Simulation summary

cubic ScPdSb (110) on top of tetragonal AlGaAs2 (112) [zincblende (110)] was studied in r2SCAN+rVV10, where its work per unit area to separate the interface into two free surfaces equals 1.28 J/m², its minimum interfacial distance equals 2.45 angstrom and its interface dipole equals -0.391 eV.